First-principles data

formula; space group; theory; remark; formation energy from the elements [eV/atom]
Pb5SeTe4; I4/mmm; GGA-PBE; doubtful: it includes the strain energy of another functional's geometry; -0.42